Computed values

According to r²SCAN+rVV10, amorphous Ge11Se66Te23 (remark: a learned potential made the glass; its conductivities tend to be high) has a Cahill-Pohl minimum thermal conductivity at 300 K of 0.24 W/(m K), a Cahill-Pohl minimum thermal conductivity at high temperature of 0.24 W/(m K), a longitudinal speed of sound of 2.07 km/s and a transverse speed of sound of 1.13 km/s.
At the r²SCAN+rVV10 level, amorphous In51Si27Ge22 oxide (remark: a learned potential made the glass) shows a harmonic heat capacity (100 K) of 0.190 J/(g K), a harmonic heat capacity (150 K) of 0.278 J/(g K), a harmonic heat capacity (200 K) of 0.347 J/(g K), a harmonic heat capacity (250 K) of 0.401 J/(g K), a harmonic heat capacity (300 K) of 0.443 J/(g K) and a harmonic heat capacity (400 K) of 0.500 J/(g K).